- intermetallic Ni₄Ag₃In₃ [P2/m], +2.25% biaxial strain in the (100) plane, other dimensions held: MACE-MPA-0 (machine-learned potential) energy relative to the unstrained cell 10.29 meV/atom, mean in-plane stress, positive in tension 3.952 GPa
- Pb₂HfNbO₆ (lead hafnium niobium oxide) [P4/mmm], +0.5% uniaxial strain along [001]: PBE (remark: doubtful: it includes the strain energy of another functional's geometry) energy relative to the unstrained cell -1.153 meV/atom
- Al₆MoO₁₂ (aluminum molybdenum oxide) [R-3], +2.25% shear strain between [11-20] and [1-100]: PBEsol energy relative to the unstrained cell 1.769 meV/atom, shear stress 2.795 GPa
- GeO₈Si₂Sn [Imm2], +1.2% biaxial strain in the (100) plane: SevenNet-l3i5 (machine-learned potential) energy relative to the unstrained cell 4.864 meV/atom, mean in-plane stress, positive in tension 6.651 GPa
- C₂GeSn₃ [I-4m2], +1% uniaxial strain along [110]: PBEsol energy relative to the unstrained cell 0.488 meV/atom, uniaxial stress, positive in tension 1.023 GPa
- BiSbSTe2 [R3m], +2% biaxial strain in the (0001) plane: PBEsol+D3(BJ) energy relative to the unstrained cell 5.057 meV/atom, mean in-plane stress, positive in tension 1.482 GPa
- Sb₂Te₃ [R-3m], -0.5% biaxial strain in the (0001) plane: r2SCAN+rVV10 energy relative to the unstrained cell 0.420 meV/atom, mean in-plane stress, positive in tension -0.384 GPa
- monoclinic Cr₃Se₄ [C2/m], +2% uniaxial strain along [010], other dimensions held: MACE-MPA-0 (machine-learned potential) energy relative to the unstrained cell 2.645 meV/atom, uniaxial stress, positive in tension 2.049 GPa
- Cl₆CsKTe [F-43m], +3% biaxial strain in the (111) plane: PET-MAD-S 1.6 (machine-learned potential) energy relative to the unstrained cell 3.830 meV/atom, mean in-plane stress, positive in tension 0.604 GPa
- Hf3MoC4 [R-3m], +2.25% biaxial strain in the (0001) plane: PET-MAD-S 1.6 (machine-learned potential) energy relative to the unstrained cell 18.96 meV/atom, mean in-plane stress, positive in tension 11.01 GPa
- HgSeTeZn [R3m], -3% biaxial strain in the (10-10) plane: SevenNet-l3i5 (machine-learned potential) energy relative to the unstrained cell 10.10 meV/atom, mean in-plane stress, positive in tension -1.774 GPa
- Co₄GeSi₃ [R3], -3.6% biaxial strain in the (10-10) plane, other dimensions held: PBEsol energy relative to the unstrained cell 54.27 meV/atom, mean in-plane stress, positive in tension -23.80 GPa
- TaNbC (tantalum niobium carbide) [P3m1], +1.5% uniaxial strain along [0001]: PET-OMAD-S (machine-learned potential) energy relative to the unstrained cell 2.802 meV/atom, uniaxial stress, positive in tension 4.358 GPa
- CHf₂N₃Zr₂ [R3m], +3% uniaxial strain along [0001], other dimensions held: PET-OMat-S (machine-learned potential) energy relative to the unstrained cell 13.16 meV/atom, uniaxial stress, positive in tension 11.47 GPa
- Pb5S3Se2 [R-3m], +3% biaxial strain in the (0001) plane: RPBE energy relative to the unstrained cell 11.49 meV/atom, mean in-plane stress, positive in tension 2.064 GPa
- Al₃As₂Sb [Cm], +3% biaxial strain in the (001) plane, other dimensions held: r2SCAN energy relative to the unstrained cell 21.17 meV/atom, mean in-plane stress, positive in tension 4.261 GPa
- GeSi9C2 [P3m1], +2.25% biaxial strain in the (0001) plane: PET-MAD-S 1.6 (machine-learned potential) energy relative to the unstrained cell 10.28 meV/atom, mean in-plane stress, positive in tension 4.153 GPa
- Mo₂N (molybdenum nitride) [R-3m], -2.25% biaxial strain in the (0001) plane: PBE (remark: doubtful) energy relative to the unstrained cell 21.02 meV/atom
- perovskite-type BGdRh₃, +4.5% shear strain between [110] and [001]: MACE-MPA-0 (machine-learned potential) energy relative to the unstrained cell 5.120 meV/atom, shear stress 2.402 GPa
- InS, sheet, -0.75% uniaxial strain in its plane, at right angles to a shortest lattice vector: PBE energy relative to the unstrained cell 0.335 meV/atom, uniaxial stress, positive in tension -0.403 N/m
- CoNiGeSi [P21], -2.4% uniaxial strain along [100]: PET-OMat-S (machine-learned potential) energy relative to the unstrained cell 3.869 meV/atom, uniaxial stress, positive in tension -4.471 GPa
- Ti3Pt2NiGe3 [I-4m2], +2.4% biaxial strain in the (001) plane: r2SCAN energy relative to the unstrained cell 11.84 meV/atom, mean in-plane stress, positive in tension 4.789 GPa
- Zn4S2SeTe [Pmm2], -1% biaxial strain in the (010) plane: Stillinger-Weber (force field) energy relative to the unstrained cell 2.111 meV/atom, mean in-plane stress, positive in tension -1.500 GPa
- ScCo4Si [P-6m2], +2.4% biaxial strain in the (0001) plane, other dimensions held: PET-OMat-S (machine-learned potential) energy relative to the unstrained cell 13.86 meV/atom, mean in-plane stress, positive in tension 6.846 GPa
- FeO (iron oxide) [Fm-3m], +2.4% biaxial strain in the (111) plane, other dimensions held: MACE-MPA-0 (machine-learned potential) energy relative to the unstrained cell 17.91 meV/atom, mean in-plane stress, positive in tension 10.74 GPa
- Co4Cu [Cm], -3% uniaxial strain along [100]: PBEsol (remark: doubtful) energy relative to the unstrained cell 7.889 meV/atom
- Ag₂PdO₂ (silver palladium oxide) [Immm], +1.5% shear strain between [010] and [001]: PET-MAD-S 1.6 (machine-learned potential) energy relative to the unstrained cell 0.100 meV/atom, shear stress 0.142 GPa
- Ga₂In₂Se₃Te [P3m1], -2.4% biaxial strain in the (0001) plane, other dimensions held: PET-MAD-S 1.6+D3(BJ) (machine-learned potential) energy relative to the unstrained cell 10.60 meV/atom, mean in-plane stress, positive in tension -2.625 GPa
- C₂CdHgO₆ [R-3], +1.5% biaxial strain in the (0001) plane: PET-OMat-S+D3(BJ) (machine-learned potential) energy relative to the unstrained cell 2.379 meV/atom, mean in-plane stress, positive in tension 2.085 GPa
- C₅Si₃Ti₂ [P3m1], +0.5% uniaxial strain along [0001]: HSE06 (remark: doubtful: it includes the strain energy of another functional's geometry) energy relative to the unstrained cell 0.425 meV/atom
- In2PAs [R3m], +2.4% biaxial strain in the (0001) plane, other dimensions held: GFN1-xTB (tight binding) energy relative to the unstrained cell 12.70 meV/atom, mean in-plane stress, positive in tension 2.944 GPa
- cinnabar HgTe, -1% biaxial strain in the (0001) plane: PBEsol energy relative to the unstrained cell 0.821 meV/atom, mean in-plane stress, positive in tension -0.531 GPa